1. Fe2CoNi [Pmmm]: DFT (PBEsol) density of states within about 0.4 eV of the Fermi level 1.125 states/eV per atom, spin polarisation near the Fermi level -28.11 %, largest spin moment on one atom 2.484 μB
2. tetragonal Pt3Ti3Ge2Si (100) surface [I-4m2], t_film = 6.3 Å: DFT (PBE) work function 4.3 eV
3. tetragonal InSc2YN4 [I4/mmm]: PET-MAD-S 1.6 (machine-learned potential) elastic constant C44 127.2 GPa, Poisson's ratio (Hill average) 0.225, longitudinal speed of sound in a polycrystal 7.731 km/s, transverse speed of sound in a polycrystal 4.607 km/s, elastic Debye temperature 652.8 K
4. rhombohedral MgLiH3 (11-20) surface [R3c], t_film = 9.9 Å: DFT (PBE) surface energy 0.6 J/m²
5. orthorhombic ordered Zr0.25Hf0.25Ti0.5O2 [C222]: DFT (PBE) density 5.238 g/cm³, mean distance to the nearest neighbour 1.998 Å, lattice constant a 5.537 Å, lattice constant b 10.21 Å, lattice constant c 5.537 Å, mean distance from Ti to its 6 nearest neighbours 1.992 Å
6. AlGa2As3, (11-20) surface slab, approximately 8 Å thick, {110} in cubic notation: DFT (PBEsol) lattice constant a 6.968 Å, lattice constant b 9.849 Å, mean distance to the nearest neighbour 2.438 Å, height between the outermost atoms 6.529 Å
7. hexagonal FeNi (11-20) surface [P-6m2], t_film = 6.2 Å: EAM (force field) surface energy 1.8 J/m²
8. monoclinic ordered Cd0.75Hg0.25S0.5Se0.5 [Cm]: HSE06@PBE calculated smallest direct gap 1.079 eV
9. orthorhombic PdPtSi2 [Pmc21], at a (010) biaxial strain of +2.4%, indices referred to the ordered structure's axes: DFT (PBEsol) lattice constant a 3.616 Å, lattice constant b 5.865 Å, lattice constant c 5.680 Å
10. orthorhombic AgCo2Ir [Pmmm]: DFT (PBEsol) lattice constant a 2.646 Å, lattice constant b 3.624 Å, lattice constant c 5.459 Å, density 13.26 g/cm³, mean distance to the nearest neighbour 2.504 Å, shortest distance between two atoms 2.411 Å
11. IrPtGe2 [Pmc21], (010) surface, 12.5 Å film: DFT (PBE) mean distance to the nearest neighbour 2.464 Å, distance between the film's outermost nuclei 11.07 Å, shortest distance between two atoms 2.430 Å
12. orthorhombic Pb2Si2GeC3 [Fmm2]: DFT (PBEsol) mean distance from C to its 4 nearest neighbours 2.158 Å
13. monoclinic Al2Sc5N7 [C2/m], neutral Sc vacancy (site 2 of 3), 42 atoms per supercell, pure elements as reference: MACE-MPA-0 (machine-learned potential) defect formation energy 7.2 eV
14. ZrSn2GeO8 [I-4]: MACE-MPA-0+D3(BJ) (machine-learned potential) (remark: doubtful: the cell and its end members may not have kept one structure) energy of mixing from Zr3GeO8 and Sn3GeO8 in the I-42m structure 13.45 meV/atom
15. beta-W-type InNb3, Sn incorporated on the In sublattice, site fraction 1/8: PET-OMAD-S (machine-learned potential) substitution energy -0.8 eV
16. trigonal TiSiC2 (11-20) surface [P3m1], t_film = 6.5 Å: DFT (PBEsol) surface energy 2.1 J/m²
17. BaCd2P2 [P-3m1], O substituting for P, 1 in 12: PBE+D3(BJ) (remark: doubtful: the moment doesn't fit the electron count, so bands are partly filled on this k-mesh) net spin moment of the cell 0.778 μB, largest spin moment on one atom 0.136 μB
18. Sn2GeSi [R3m], (11-20) surface, 4.2 Å film, hydrogen-capped: PBE+D3(BJ) electron affinity 3.0 eV
19. rhombohedral GeSb2Se4 [R3m], neutral Sb antisite on the Ge site, simulation box of 28 atoms: rev-vdW-DF2 mean outward shift of the defect site's first shell of neighbours 0.065 Å, largest shift of a host atom 0.073 Å
20. orthorhombic InSc6YN8 [Cmmm], neutral In antisite on the Sc site (site 2 of 3), simulation box of 32 atoms: DFT (PBE) mean outward shift of the defect site's first shell of neighbours 0.061 Å, largest shift of a host atom 0.064 Å
21. monoclinic RuOs3P8 [C2/m]: DFT (PBEsol) density 8.781 g/cm³, mean distance to the nearest neighbour 2.274 Å, lattice constant a 10.19 Å, lattice constant b 5.799 Å, lattice constant c 5.884 Å, β of the conventional cell 90.03 °
22. monoclinic tungstia [P21/c], neutral O vacancy (site 2 of 6), simulation box of 32 atoms: r2SCAN meta-GGA (remark: doubtful: the moment doesn't fit the electron count, so bands are partly filled on this k-mesh) calculated widest gap near the Fermi level 1.474 eV, calculated gap between filled and empty levels 0.000 eV [measured: undoped WO3 (P21/c): band gap = 2.7 eV]
23. HgPd, (110) surface slab, with a thickness of about 11 Å: WC work function 4.5 eV
24. trigonal AlGaInP3 (11-20) surface [P3m1], t_film = 5.9 Å: DFT (PBEsol) electron affinity 5.0 eV